Calculated properties

Hg3Se2S (space group Cm) was studied in Stillinger-Weber (force field), where its maximum zone-centre vibrational frequency of the computational cell equals 336.5 cm-1.

Within PBEsol, Ba3Sb2O8 (space group R-3m) (+2.4% biaxial strain in the (0001) plane) (remark: without LO-TO splitting) is found to have a maximum zone-center phonon frequency (no LO-TO splitting) of 753 cm-1.